Calculated properties

monoclinic HfO2, substitutional Au on the Hf site, total spin moment of 1 μB in the -4 charge state and 0 μB in the -5 charge state | HSE06 (remark: it has rearranged away from the named sites; one charge is never the lowest (negative U); an unsure charge correction; the host also self-traps holes; such energies were too low in their lab check) | vertical optical emission energy, defect to valence band, charge -5 before capture: 3.05 eV | E_abs for hole photoemission to the valence band from q = -4 (vertical): 5.67 eV